Computed values

Calculations on Zn₂HgTe₃ in Cc, No. 9 (pair: Hg Zn) with PET-MAD scaled to r2SCAN, in a cluster expansion on structures that the potential relaxed and DFT didn't yield an order–disorder transition temperature from an MLIP-based cluster expansion scaled to DFT of 110 K, a DFT-scaled temperature for complete loss of chemical long-range order from an MLIP cluster expansion (CE) of 110 K, a degree of antisite disorder at T = 1000 K from an ML-potential cluster expansion rescaled to DFT of 66.7 % and an E_ord (MLIP-CE, scaled to DFT) of 5 meV/atom.